Calculated properties

| Compound | Case | Method | Remark | Result |
|---|---|---|---|---|
| hydroxylated rutile SnO2(110), with 4.7 terminal OH and 4.7 bridging OH per nm² | ordered monolayer of the aminosilane C22H49NSi (O-H* + R-SiMe2(NMe2) → O-SiMe2R* + HNMe2, R = octadecyl), 2.33 molecules per nm², 1 per cell | rev-vdW-DF2 | this kind of calculation missed its lab check; sensitive to the slab's thickness; such changes were mostly too negative | surface-dipole contribution to the work function change on coating (vacuum-level step, no band bending) -0.22 eV |
| adsorbate-free Au(111) surface | ordered monolayer of the carboxylic acid C11H5F17O2 (R-COOH → RCOO* + ½ H2, R = 1H,1H,2H,2H-perfluorodecyl), packing density 3.43 molecules/nm², 1 per supercell | BEEF-vdW on rev-vdW-DF2 geometries | this kind of calculation missed its lab check; such changes were mostly too negative; without the herringbone reconstruction | work function shift relative to the uncoated surface 1.30 eV |
| bare CoSi2(111), ending in a Si-Co-Si trilayer | ordered monolayer of the thiol C4H10S (R-SH → RS* + ½ H2, R = butyl), 3.28 molecules per nm², 2 per cell | r²SCAN+rVV10 on rev-vdW-DF2 geometries | this kind of calculation missed its lab check; such changes were mostly too negative | work function shift relative to the uncoated surface -1.62 eV |
| bare monoclinic HfO2(001) | ordered monolayer of the thiol C11H25NS (R-SH → RS* + H*, R = 11-aminoundecyl, H* on a surface anion), 2.53 molecules per nm², 2 per cell | BEEF-vdW on rev-vdW-DF2 geometries | this kind of calculation missed its lab check; such changes were mostly too negative; the surface may rebuild to a lower form | surface-dipole contribution to the work function change on coating (vacuum-level step, no band bending) -0.67 eV |
| alpha-phase Al2O3 with a clean exposed (1-102) plane | ordered monolayer of the alcohol C18H38O (R-OH → RO* + H*, R = octadecyl, H* on a surface anion), packing density 4.11 molecules/nm², 1 per supercell | BEEF-vdW on rev-vdW-DF2 geometries | this kind of calculation missed its lab check; such changes were mostly too negative | surface-dipole contribution to the work function change on coating (vacuum-level step, no band bending) -0.41 eV |
| adsorbate-free Al(111) surface | ordered monolayer of the carboxylic acid C19H38O2 (R-COOH → RCOO* + ½ H2, R = octadecyl), packing density 3.63 molecules/nm², 1 per supercell | rev-vdW-DF2 | this kind of calculation missed its lab check; such changes were mostly too negative; a thicker slab binds a little more weakly | work function shift relative to the uncoated surface -1.68 eV |
| adsorbate-free Ta(110) surface | ordered monolayer of the amine C18H39N (R-NH2 → RNH2*, R = octadecyl), packing density 5.21 molecules/nm², 2 per supercell | BEEF-vdW on rev-vdW-DF2 geometries | this kind of calculation missed its lab check; such changes were mostly too negative | work function shift relative to the uncoated surface -3.04 eV |
| pristine (-111) facet of monoclinic-phase ZrO2 | ordered monolayer of the phosphonic acid C11H25O4P (R-PO(OH)2 → RPO3H* + H*, R = 11-hydroxyundecyl, H* on a surface anion), packing density 2.25 molecules/nm², 1 per supercell | r²SCAN+rVV10 on rev-vdW-DF2 geometries | this kind of calculation missed its lab check; such changes were mostly too negative; protons moved, so the layer isn't quite the equation's product | surface-dipole contribution to the work function change on coating (vacuum-level step, no band bending) -0.33 eV |
| bare (10-10) surface of AlN | ordered monolayer of the carboxylic acid C9H18O2 (R-COOH → RCOO* + H*, R = octyl, H* on a surface anion), packing density 3.24 molecules/nm², 1 per supercell | r²SCAN+rVV10 on rev-vdW-DF2 geometries | this kind of calculation missed its lab check; such changes were mostly too negative | surface-dipole contribution to the work function change on coating (vacuum-level step, no band bending) -1.56 eV |
| bare (10-10) surface of GaN | ordered monolayer of the thiol C11H22S (R-SH → RS* + H*, R = undec-10-enyl, H* on a surface anion), packing density 4.06 molecules/nm², 2 per supercell | BEEF-vdW on rev-vdW-DF2 geometries | this kind of calculation missed its lab check; such changes were mostly too negative | surface-dipole contribution to the work function change on coating (vacuum-level step, no band bending) -0.52 eV |
| bare wurtzite ZnO(10-10) | ordered monolayer of the carboxylic acid C19H38O2 (R-COOH → RCOO* + H*, R = octadecyl, H* on a surface anion), 2.98 molecules per nm², 1 per cell | BEEF-vdW on rev-vdW-DF2 geometries | this kind of calculation missed its lab check; such changes were mostly too negative | surface-dipole contribution to the work function change on coating (vacuum-level step, no band bending) -0.68 eV |
| clean rutile TiO2(110) slab | ordered monolayer of the amine C10H6F17N (R-NH2 → RNH2*, R = 1H,1H,2H,2H-perfluorodecyl), packing density 2.61 molecules/nm², 1 per supercell | BEEF-vdW on rev-vdW-DF2 geometries | this kind of calculation missed its lab check; sensitive to the slab's thickness; such changes were mostly too negative | surface-dipole contribution to the work function change on coating (vacuum-level step, no band bending) -0.61 eV |
| bare (110) surface of NiAl | ordered monolayer of the carboxylic acid C12H24O2 (R-COOH → RCOO* + ½ H2, R = undecyl), packing density 3.46 molecules/nm², 2 per supercell | r²SCAN+rVV10 on rev-vdW-DF2 geometries | this kind of calculation missed its lab check; such changes were mostly too negative | work function shift relative to the uncoated surface -1.73 eV |
| adsorbate-free Ir(111) surface | ordered monolayer of the alkyne C6H10 (R-C≡CH → RCC* + ½ H2, R = butyl), packing density 4.49 molecules/nm², 2 per supercell | BEEF-vdW on rev-vdW-DF2 geometries | this kind of calculation missed its lab check; such changes were mostly too negative | work function shift relative to the uncoated surface -2.10 eV |
| adsorbate-free Ag(111) surface | ordered monolayer of the alcohol C4H10O (R-OH → RO* + ½ H2, R = butyl), packing density 4.63 molecules/nm², 1 per supercell | rev-vdW-DF2 | this kind of calculation missed its lab check; such changes were mostly too negative | work function shift relative to the uncoated surface -0.90 eV |
| bare (110) surface of RuO2 | ordered monolayer of the amine C6H7N (R-NH2 → RNH2*, R = phenyl), packing density 5.1 molecules/nm², 2 per supercell | BEEF-vdW on rev-vdW-DF2 geometries | this kind of calculation missed its lab check; r2SCAN+rVV10's magnetism here may be an artefact; such changes were mostly too negative; without spin, though the layer may be magnetic | work function shift relative to the uncoated surface -2.13 eV |
| bare Ru(0001) | ordered monolayer of the phosphonic acid C7H9O3P (R-PO(OH)2 → RPO3H* + ½ H2, R = benzyl), 4.54 molecules per nm², 2 per cell | rev-vdW-DF2 | this kind of calculation missed its lab check; such changes were mostly too negative | work function shift relative to the uncoated surface -2.46 eV |
| bare β-Ga2O3(010) | ordered monolayer of the carboxylic acid C19H38O2 (R-COOH → RCOO* + H*, R = octadecyl, H* on a surface anion), 2.91 molecules per nm², 2 per cell | optB88-vdW on rev-vdW-DF2 geometries | this kind of calculation missed its lab check; such changes were mostly too negative | surface-dipole contribution to the work function change on coating (vacuum-level step, no band bending) -1.51 eV |
| bare Nb(110) | ordered monolayer of the phosphonic acid C4H11O3P (R-PO(OH)2 → RPO3H* + ½ H2, R = butyl), 3.72 molecules per nm², 2 per cell | r²SCAN+rVV10 on rev-vdW-DF2 geometries | this kind of calculation missed its lab check; such changes were mostly too negative | work function shift relative to the uncoated surface -2.23 eV |
| adsorbate-free Cu(100) surface | ordered monolayer of the sulfonic acid C10H5F17O3S (R-SO3H → RSO3* + ½ H2, R = 1H,1H,2H,2H-perfluorodecyl), packing density 3.16 molecules/nm², 1 per supercell | r²SCAN+rVV10 on rev-vdW-DF2 geometries | this kind of calculation missed its lab check; such changes were mostly too negative | work function shift relative to the uncoated surface -0.10 eV |
| adsorbate-free Ni(111) surface | ordered monolayer of the alkyne C8H6 (R-C≡CH → RCC* + ½ H2, R = phenyl), packing density 3.21 molecules/nm², 1 per supercell | r²SCAN+rVV10 on rev-vdW-DF2 geometries | this kind of calculation missed its lab check; such changes were mostly too negative | work function shift relative to the uncoated surface -1.06 eV |
| adsorbate-free Rh(111) surface | ordered monolayer of the thiol C11H22S (R-SH → RS* + ½ H2, R = undec-10-enyl), packing density 5.36 molecules/nm², 1 per supercell | optB88-vdW on rev-vdW-DF2 geometries | this kind of calculation missed its lab check; such changes were mostly too negative; noisy by about 0.05 eV | work function shift relative to the uncoated surface -1.56 eV |
| adsorbate-free Pt(111) surface | ordered monolayer of the carboxylic acid C7H6O2 (R-COOH → RCOO* + ½ H2, R = phenyl), packing density 3.75 molecules/nm², 1 per supercell | BEEF-vdW on rev-vdW-DF2 geometries | this kind of calculation missed its lab check; such changes were mostly too negative | work function shift relative to the uncoated surface -1.92 eV |
| 4H-SiC(0001), with one OH on each top Si atom | ordered monolayer of the aminosilane C11H19NSi (O-H* + R-SiMe2(NMe2) → O-SiMe2R* + HNMe2, R = benzyl), packing density 3.05 molecules/nm², 2 per supercell | r²SCAN+rVV10 on rev-vdW-DF2 geometries | this kind of calculation missed its lab check; on the hexagonally stacked one of this polytype's two terraces; such changes were mostly too negative; the uncoated slab has two close forms, which differ in work function | surface-dipole contribution to the work function change on coating (vacuum-level step, no band bending) -0.15 eV |